Calculated properties

[DFT (r2SCAN)] Ta5Nb2Te (space group Pmmm): energy of formation = -0.08 eV per atom
[r2SCAN+rVV10] BaCaSi (space group P-62m): energy of formation = -0.49 eV per atom